Calculated properties

crystal; space group; method; V/N [Å³ per atom]
NbWMo4; Cmmm, No. 65; hybrid DFT (HSE06); 15.8